Simulation summary

We ran HSE06 ΔSCF on r2SCAN+rVV10 geometries on a surface Hf atom (bonded to 5 O and N, and to S of the adsorbate; 1.2 Å below the adsorbate-free surface's top heavy atom) beside intact adsorbed EtSH on aminated (001) surface of monoclinic HfO$_{2}$ with 3.8 bridging NH$_{2}$ and 3.8 bridging OH groups per nm² (coverage 0.95 per nm²) (remark: its lab check passed, but had no case like this; the surface is metastable, as it has a lower form; its calibration, in a metal, may not carry over; less sure for a transition metal in a compound) and found that its binding energy E$_{b}$ of the hafnium 4f7/2 level with respect to the vacuum level of the surface without adsorbates (calibrated to one measured line) is 20.58 eV.